Calculated properties

r²SCAN predicts that Al-terminated L12 Al3Sc(100) with one adsorbed F atom per cell (134 Å² surface cell) (remark: not checked against measurements) has a fraction of reflected electrons that keep their in-plane wavevector of 0.77 and a fraction of electrons reflected into another band of 0.17.

RPBE ΔSCF on r²SCAN+rVV10 geometries gives a surface Al atom (bonded to 6 Ni and 4 Al, and to Cl of the adsorbate; level with the adsorbate-free surface's top heavy atom) beside reacted Si2Cl6 (split into Cl5Si2 (on Ni) and Cl (on Al and Ni)) on pristine NiAl(110) (coverage 1.08 per nm²) (remark: its lab check passed, but had no case like this; its calibration, in a metal, may not carry over; other products may be lower) a core-level Al 2p3/2 binding energy (from the Fermi level, calibrated to one measured line) of 72.98 eV.

ωB97M-V//ωB97X-D3(BJ) predicts that gas-phase decomposition of the MoCl$_{4}$(OH)⁻ anion to OH⁻ and neutral MoCl$_{4}$ (remark: not checked against measurements) has a dissociation energy at 0 K of 4.85 eV.

r²SCAN + T-matrix and Boltzmann transport gives Pt on Si's site in 4H-SiC (P63mc) (4H polytype, hexagonal (h) Si site, charge +2, no free-carrier scattering, averaged over directions) (remark: this method missed its lab check on dopants that give free carriers; the defect's scattering is probably a little low) a threshold defect concentration (lowering the lattice thermal conductivity at 300 K by 10%) of 1.3e+18 cm⁻³ and a threshold defect concentration (lowering the lattice thermal conductivity at 300 K by 50%) of 3.4e+19 cm⁻³.

PBE0-D3(BJ)//ωB97X-D3(BJ) predicts that the gas-phase protolysis MoCl5 + CH3OH → Mo(CH3O)Cl4 + HCl (remark: the same calculation in ωB97M-V missed its lab check on activation energies) has an activation enthalpy at 298 K (from separated reactants, doublet path) of -4.2 kJ/mol.

HSE06 on r²SCAN+rVV10 geometries gives the rutile modification of TiO$_{2}$ ((110) film strained 25% of the way to the lattice of WO2, space group Imma) (remark: not checked against measurements) a theoretical band gap of 3.45 eV.

transition-state theory on optB88-vdW//r²SCAN+rVV10 predicts that the reaction CF3COOH → C2OF3* + O* + H* (in which further bonds part too) on clean (110) facet of Mo (1.12 nm² cell, gas at 10 Pa) (remark: r2SCAN+rVV10 missed its lab check on sticking probabilities; other bonds change too) has a log10 of the net rate per site in s⁻¹, ignoring competing reactions (150 °C) of 4.4, a log10 of the net rate per site in s⁻¹, ignoring competing reactions (250 °C) of 4.3, a log10 of the net rate per site in s⁻¹, ignoring competing reactions (350 °C) of 4.3 and a log10 of the net rate per site in s⁻¹, ignoring competing reactions (450 °C) of 4.3.

ωB97M-V//PBE0-D3(BJ) gives the gas-phase reaction CoCp(CO)(PF3) → CoCp(PF3) + CO (remark: this method missed its lab check; unsure, as CCSD(T) disagrees) a bond dissociation enthalpy at 298 K of 119.3 kJ/mol, a Gibbs energy of reaction at 298 K and 1 bar of 68 kJ/mol, a Gibbs energy of reaction at 500 K and 1 bar of 33 kJ/mol and a Gibbs energy of reaction at 700 K and 1 bar of -2 kJ/mol.

rev-vdW-DF2//r²SCAN+rVV10 gives RuCpEt(CO)2 adsorbed on hydroxylated monoclinic ZrO2(-111), with 4.5 bridging OH per nm² (coverage 0.75 per nm², intact) (remark: not checked against measurements) an adsorption energy (negative if bound) of -0.75 eV.

RPBE on rescaled r²SCAN geometries predicts that a freestanding [100]-oriented nanowire, 1.47 nm in diameter, of AlRu (Pm-3m) (38 atoms per repeat, as Al19Ru19, 300 K, current along the wire) (remark: not checked against measurements; functionals differ widely on its moments; the k-mesh may miscount a channel; another spin state competes) has a ballistic conductance (Fermi level shifted by -0.2 eV) of 24.6 G₀, a ballistic conductance (Fermi level shifted by -0.1 eV) of 23.8 G₀, a ballistic conductance (Fermi level shifted by +0.1 eV) of 22.4 G₀ and a ballistic conductance (Fermi level shifted by +0.2 eV) of 21.2 G₀.

B2GP-PLYP-D3(BJ)//ωB97X-D3(BJ) predicts that the gas-phase DEA reaction NH$_{2}$Cl + e⁻ → NHCl⁻ + H (remark: not checked against measurements) has a thermochemical threshold energy at 0 K of 2.60 eV.

r²SCAN on HSE06 geometries gives Zn$_{\mathrm{Al}}$ in sapphire (Al$_{2}$O$_{3}$) (charge 0, spin 1/2, about C1 symmetry, nucleus: O with 3 Al at 1.83 to 1.92 Å and 1 Zn at 1.94 Å, 2.71 Å from the atom with the most spin) (remark: in a test radical the isotropic part was over 25% off the all-electron value) an isotropic ¹⁷O hyperfine coupling a of -9.69 MHz and an axial ¹⁷O hyperfine coupling b (A∥ = a + 2b) of -10.6 MHz.